## TiTe5 in No. 63, sheet, 2L
MGGAC results
density of states N(E) averaged over approximately EF ± 0.2 eV: 0.154 states/eV per atom

## Fe2Si in P-3m1, As substituting for Si, 1 in 12
BEEF-vdW results
density of states N(E) averaged over approximately EF ± 0.4 eV: 0.629 states/eV per atom
spin polarization P close to the Fermi level: 26.51 %
total spin moment per cell: 25.14 μB
highest spin moment of any atom: 2.592 μB

## V4CrMo4 in No. 12
DFT (r2SCAN) results
mass density: 8.380 g/cm^3
mean nearest-neighbor separation: 2.604 Å
lattice constant a: 9.207 Å
lattice constant b: 4.267 Å
cell parameter along the c axis: 7.922 Å
cell angle beta (conventional cell): 125.5 °

## TaPtAl in No. 216
DFT (r2SCAN) results
formation energy per atom: -0.78 eV/atom